Computed values

In-Ga-Zn oxide (amorphous, 4:2:3 metal atomic ratio), O atom (of a hydroxyl; neighbours In at 2.23 Å (which has 5 O), In at 2.26 Å (6 O), In at 2.31 Å (5 O); H at 0.995 Å; 1.0 Å from the defect) at interstitial H (charge +1; as a hydroxyl; nearest metals In at 2.6 Å, In at 2.6 Å, In at 2.7 Å, Ga at 2.8 Å and In at 3.0 Å), 1 eV broadening, energy scale calibrated to ZnO's measured peak
functional: LAK with a full core hole on r2SCAN geometries
remark: not checked against measurements; a learned potential made the glass
peak cross-section of the O K-edge absorption (1st of 3 peaks): 0.88 Mb
peak cross-section of the O K-edge absorption (2nd of 3 peaks): 1.25 Mb
peak cross-section of the O K-edge absorption (3rd of 3 peaks): 0.37 Mb

bare alpha-Al2O3 (0001), surface O atom (bonded to 3 Al, and to Zn of the adsorbate; 0.1 Å below the adsorbate-free surface's top heavy atom; one of 2 alike) beside reacted ZnMe2 (split into CH3Zn (on O) and CH3 (on Al)), coverage 0.73 per nm²
functional: r2SCAN+rVV10
remark: other products may be lower
shortest bond length O-Al: 1.83 Å
longest bond length O-Al: 1.97 Å
bond length O-Zn (to the adsorbate): 2.01 Å

Si-H bond oxidation by HO2⁻ in water (Si cluster model SiH(SiH3)2-H), 3 further explicit waters, etchant at 1 mol/L, multistep oxidation
functional: DLPNO-CCSD(T)/CBS//B3LYP-D4 plus ωB97M-V/SMD solvation
remark: this method missed its lab check
Gibbs energy barrier at 25 °C (largest rise from the reactants or any minimum reached first): 71.0 kJ/mol
log10 of the Eyring rate per bond in s⁻¹ (25 °C, 1 mol/L of etchant): 0.4

cubic dysprosium oxide, Al interstitial defect (Al_i), in the growth that favours it most, with chemical potentials relative to the elements of -0.28 eV for Al
functional: r2SCAN with HSE06 band edges
remark: a lower state may be missing; an unsure finite-size correction; the guest's 4f shell is frozen; not checked against measurements
formation energy with Fermi level at valence band top (charge +3): -8.66 eV
formation energy with Fermi level in mid gap: -0.48 eV

initially clean beta-Si3N4(10-10) with 3 O substituted for 2 N at each of 3.0 × 10¹⁴ sites/cm², reaction 2 N(surface) + 3 H2O(g) → 3 O(surface) + 2 NH3(g), 1.32 nm² cell
functional: HSE06//r2SCAN+rVV10
remark: not checked against measurements; a rebuilt layer, which a real surface needn't reach; this coverage is unstable against its neighbours, or a lower structure was missed
mean reaction energy (from zero up to this coverage): -6.12 eV
mean reaction energy (from 2.3 per nm² up to this coverage): -3.68 eV

elementary step Rh(C2H4)Cl2* → RhCl2* + C2H4* on RhAl(110) with mixed Al/Rh termination
functional: harmonic transition-state theory on optB88-vdW//rev-vdW-DF2
remark: the same calculation in rev-vdW-DF2 missed its lab check on barriers; DFT didn't follow the whole path
log10 of the forward rate constant in s⁻¹ (200 °C): 7.8
log10 of the forward rate constant in s⁻¹ (300 °C): 8.8
log10 of the forward rate constant in s⁻¹ (400 °C): 9.5
log10 of the backward rate constant in s⁻¹ (300 °C, per site at unit coverages): 5.6

monoclinic gallium oxide, complex formed by N substituting for O and a vacant O site (N_O–Va_O), charge -1, on the O site with 3 Ga at 1.84 to 1.94 Å and the O site with 4 Ga at 1.87 to 2.07 Å, atom: O with 4 Ga at 1.85 to 2.14 Å, 2.7 Å from the defect
functional: r²SCAN
Bader charge of O (ground state): -1.31 e
change in the Bader charge of O (from the perfect crystal): 0.00 e

w-Al0.75Sc0.25N(0001) capacitor (Cu(111) electrodes, shorted, V = 0), 8 cation planes thick, ordered alloy with zigzag chains of the rarer cation, fcc Cu strained to fit the film, abrupt single-domain model, at the interface that the polarization points away from
functional: r2SCAN+rVV10
remark: not checked against measurements
areal density of contacts from the film's N to the electrode's Cu: 19.5 per nm²
shortest length of contacts from the film's N to the electrode's Cu: 2.07 Å
mean length of contacts from the film's N to the electrode's Cu: 2.19 Å
areal density of contacts from the film's Al to the electrode's Cu: 13.9 per nm²
shortest length of contacts from the film's Al to the electrode's Cu: 2.70 Å
mean length of contacts from the film's Al to the electrode's Cu: 2.75 Å

amorphous SiO2 surface with an OH density of 4.1 nm⁻², reaction O-H* + Ru(PhEt)(Et-chd) → O-Ru(PhEt)(Et-chd·H)* (Ru(PhEt)(Et-chd) = (1-ethyl-1,4-cyclohexadiene)(ethylbenzene)ruthenium) at a full inhibitor layer of butylphosphonic acid (bound by BuPO3H2 + OH* → PC4H10O3* + H2O; 3.4 per nm²), 1.45 nm² cell, gas at 10 Pa
functional: transition-state theory on HSE06-D3(BJ)//r2SCAN+rVV10
remark: not checked against measurements; a structure isn't fully relaxed; from a constrained structure, not a true saddle; one patch of a glass that a learned potential made; the final products' energy is unknown; the slab has a lower form; with estimated vibrations
log10 of the net rate per site in s⁻¹, ignoring competing reactions (150 °C): -73.1
log10 of the net rate per site in s⁻¹, ignoring competing reactions (250 °C): -59.6
log10 of the net rate per site in s⁻¹, ignoring competing reactions (350 °C): -50.3

reaction Ru(dmbd)(CO)3* → Ru(dmbd)(CO)2* + CO* on Ru(0001) precovered with 7.5 H per nm², 1.59 nm² cell, dmbd: 2,3-dimethylbutadiene
functional: harmonic transition-state theory on r2SCAN+rVV10//rev-vdW-DF2
remark: the same calculation in rev-vdW-DF2 missed its lab check on clean surfaces' barriers; may be too fast, as any rise to the separated fragments isn't counted
log10 of the reaction probability per collision from the gas (300 °C, if the layer doesn't block it): 0.0

aqueous speciation reaction [SiF2(OH)2] + H2O = [SiF2(OH)3]^- + H^+
functional: DLPNO-CCSD(T)/CBS//B3LYP-D4 plus ωB97M-V/SMD solvation with no outer waters and a literature proton hydration energy
remark: the same calculation in ωB97M-V/SMD missed its lab check; the method's mean absolute error on like measurements is 4.4 log units
pKa at 25 °C: 5.6

a-InGaZnO4, O atom (of a hydroxyl; neighbours In at 2.18 Å (which has 5 O), In at 2.23 Å (6 O), In at 2.52 Å (6 O); H at 0.970 Å; 0.97 Å from the defect) at interstitial H (charge +1; as a hydroxyl; nearest metals In at 2.6 Å, In at 2.6 Å, In at 2.8 Å, Ga at 3.3 Å and In at 3.3 Å)
functional: HSE06 on r2SCAN geometries
remark: such values missed their lab check; a learned potential made the glass
quadrupole coupling C_Q of ¹⁷O: -6.51 MHz
field-gradient asymmetry η: 0.75

reaction Ti(N(CH3)2)3* → Ti(N(CH3)2)2* + N(CH3)2* on Si-terminated C54-TiSi2(111)
functional: harmonic transition-state theory on optB88-vdW//rev-vdW-DF2
remark: the same calculation in rev-vdW-DF2 missed its lab check on barriers; no saddle, as the path falls straight to the products
log10 of the forward rate constant in s⁻¹ (200 °C): 9.8
log10 of the forward rate constant in s⁻¹ (300 °C): 10.2
log10 of the forward rate constant in s⁻¹ (400 °C): 10.6
log10 of the backward rate constant in s⁻¹ (300 °C, per site at unit coverages): 8.1

hydrogenated amorphous silicon nitride (a-SiN:H, 20 at.% H, Si44N62H26 supercell), reaction Si-H + HBr → Si-Br + H2 of one molecule with one Si-H bond, at one 1.48 Å bond picked as typical, with the attacked Si bonded to 1 H and 3 N, and the leaving H to 1 Si
functional: transition-state theory on r2SCAN+rVV10
remark: not checked against measurements; the glass is a bond-switching model; may be several orders of magnitude too high; no tunnelling or back reaction
log10 of the rate constant in s⁻¹ (once the molecule is beside the bond, 25 °C): -10.4
log10 of the rate per bond in s⁻¹ (in equilibrium with the gas at 1 bar, 25 °C): -25.4

pentatungsten trisilicide [#140]
functional: r2SCAN + Boltzmann transport
remark: this method missed its lab check; the mean free path is too short for Boltzmann transport to be reliable
phonon-limited resistivity at 673 K (along a): 108 μΩ cm
phonon-limited resistivity at 673 K (along c): 131 μΩ cm
phonon-limited resistivity at 673 K (averaged over directions): 115 μΩ cm

(La, Sc) co-substituted perovskite SrTiO3 (4 La on Sr sites and 4 Sc on Ti sites per 8 formula units), one quasi-random cell, stress-free, space group P1, pseudocubic axes a ≤ b ≤ c
functional: PBEsol on r2SCAN+rVV10 geometries
remark: not checked against measurements
mean Born effective charge of Sr along a: 2.59 e
mean Born effective charge of Sr along b: 2.69 e
mean Born effective charge of Sr along c: 2.51 e
mean Born effective charge of La along a: 4.06 e
mean Born effective charge of La along b: 4.10 e
mean Born effective charge of La along c: 4.35 e

Al in fcc Ir (at the Σ3 (112)[1-10] STGB), substituting for Ir, 1.38 solute atoms per nm²
functional: r²SCAN
shortest Al-Ir distance: 2.59 Å
Bader charge of the Al solute: 2.30 e
expansion normal to the boundary, relative to the clean one: -0.02 Å

monoclinic hafnium oxide, complex formed by Al substituting for Hf and a H interstitial defect (Al_Hf–H_i), charge 0, C1 symmetry, local vibrational mode: the 2nd highest of 2, a bend or wag of H across its bond to O
functional: PBEsol at r2SCAN's lattice
harmonic wavenumber: 972 cm-1

pseudomorphic Ir film on the bare TiC(100) surface, 1 monolayer
functional: r2SCAN+rVV10
work function: 4.02 eV
shortest distance from the first layer to substrate C: 1.90 Å
Bader charge per atom of the first layer: -0.32 e
magnitude of the top layer's Hirshfeld spin moment per atom: 0.00 μB
top layer's d-band centre relative to the Fermi level: -1.61 eV

Si-Si oxidation by H2O2(aq) at Si(OH)F-Si (edge of H-passivated Si10 cage, Si(100) cluster model), 3 further explicit waters, etchant at 1 mol/L, multistep oxidation
functional: ωB97M-V/SMD//B3LYP-D4
remark: this method missed its lab check; in ωB97M-V/SMD it lies below a neighboring minimum, so is no barrier from that side
Gibbs energy of the first transition state relative to the separated reactants (Si-O forms and H transfer, 25 °C): 42.4 kJ/mol

the gas-phase dissociative electron attachment e⁻ + GaMe3(NH3) → GaMe3⁻ + NH3
functional: r2SCAN-D4//ωB97X-D3(BJ)
remark: not checked against measurements
thermochemical threshold energy at 0 K: 0.74 eV

gas-phase reaction WO(NH2)4 → WO(NH2)3 + NH2
functional: ωB97M-V//PBE0-D3(BJ)
remark: not checked against measurements
bond dissociation enthalpy at 298 K: 279.4 kJ/mol
Gibbs energy of reaction at 298 K and 1 bar: 225 kJ/mol
Gibbs energy of reaction at 500 K and 1 bar: 188 kJ/mol
Gibbs energy of reaction at 700 K and 1 bar: 151 kJ/mol

α-AlF3(11-20), top Al atom (originally bonded to 5 F) carrying 1 PMe3, 1.39 nm² cell
functional: r2SCAN+rVV10
Bader charge of the Al atom: 2.60 e
total Bader charge of the ligands: 0.13 e
outward displacement of the Al atom: 0.20 Å
length of the Al atom's shortest bond to the surface: 1.85 Å
number of the Al atom's remaining bonds to the surface: 4

the reaction 5 Rh(acac)(CO)2(g) + 3 SiHCl3(g) + 11/2 H2(g) → Rh5Si3(s) + 5 CH3CCH(g) + 5 CH2CO(g) + 10 CO(g) + 9 HCl(g) + 5 H2O(g), acac: acetylacetonate
functional: CCSD(T) with measured sublimation enthalpies and rev-vdW-DF2's formation energy of the solid
reaction enthalpy at 298 K: 16.88 eV